First-principles data

[r2SCAN+D3(BJ)] UH2O4 (Cmce), +3% biaxial strain in the (100) plane: theoretical minimum direct band gap = 2.324 eV